Calculated properties

a-SiO2 with 4.1 surface OH sites per nm², band of the O-H stretch of hydrogen-bonded OH bonded to Si (the lower in wavenumber of 2 such; one mode per cell) at the reacting site before the step O-H* + (O)2Hf(C5H5)(NMe2)* → (O)3Hf(C5H5)* + HNMe2 (earlier: HfCp(NMe2)3 binds at O-H and loses NMe2 as HNMe2, then the grafted group loses NMe2 as HNMe2 to another O-H), cell area 1.5 nm² | rev-vdW-DF2 (remark: such values missed their lab check in r2SCAN+rVV10; one small patch, and a learned potential made the glass) | ν̃_harm: 3261 cm-1